DFT results

When Ti2Br4ICl (space group Pm) is calculated with LDA (remark: doubtful: it includes the strain energy of another functional's geometry), the mixing enthalpy with respect to Ama2 TiBr2I and Ama2 TiBr2Cl is 3.857 meV/atom. When Cu2Li14O9 (space group P-3) is calculated with PET-OMat-S (machine-learned potential), the atomic volume is 9 Å³ per atom. We ran WC on AlAgSeS (space group I212121) and found that its harmonic average of the effective mass of holes over crystal directions is 1.013 m0. When Zr substituting for Nb in NbOI3 (space group C2) (1 in 6) is calculated with r2SCAN+rVV10, the length of lattice vector a is 14.69 Å, the cell parameter along the b axis is 3.868 Å, the lattice parameter c is 12.74 Å, the average distance from the dopant site to its 2 nearest neighbors is 2.031 Å and the relative change in volume per atom is 0.407 %. When a (11-20) film of Sc4Pt2CuZn (about 9 Å thick ({110} on the underlying cubic axes)) is calculated with HSE12s, the calculated band-gap energy is 0.0 eV. When v_Ti^{×} (next to 1 C and 5 N) in CrTi4CN4 (space group C2/m) (supercell size: 30 atoms) is calculated with r2SCAN+rVV10 (remark: not the ground state), the spin polarization near the Fermi level is -9.86 %, the total spin magnetic moment of the cell is 6.109 μB and the largest local spin magnetic moment μ_spin is 2.310 μB. We ran DSH on VMg5O6 (space group C2/m) and found that its calculated largest gap near EF is 4.978 eV, its calculated energy gap between occupied and unoccupied states is 4.978 eV and its largest local spin magnetic moment μ_spin is 2.452 μB. We ran PBEsol on Os_Fe (next to 8 Al) in Al3GaFe4 (space group Pmmm) (sublattice concentration 1/16) and found that its mean density of states in a window of roughly ±0.4 eV centred on EF is 1.063 states/eV per atom, its spin polarization near the Fermi level is -57.04 %, its total spin magnetic moment of the cell is 10.98 μB and its largest local spin magnetic moment μ_spin is 1.035 μB. When Zr_Ta in IrRuTaSc (space group F-43m) (sublattice concentration 1/8) is calculated with r²SCAN, the length of lattice vector a is 6.374 Å, the average distance from the dopant site to its 8 nearest neighbors is 2.811 Å and the relative change in volume per atom is 0.737 %. When CuSbTe (space group Pnma) is calculated with PBEsol, the length of lattice vector a is 12.81 Å, the cell parameter along the b axis is 4.315 Å, the lattice parameter c is 6.009 Å, the D_calc is 6.254 g/cm3, the mean distance to the closest neighbouring atom is 2.532 Å and the minimum interatomic distance is 2.532 Å. When SnIrS4 (space group C2/m) is calculated with OFR2, the mean density of states in a window of roughly ±0.2 eV centred on EF is 0.756 states/eV per atom. We ran vdW-DF3-opt1 on the (010) surface of MoHfSb4 (space group Cm) (9.0 Å thick) and found that its workfunction is 4.6 eV.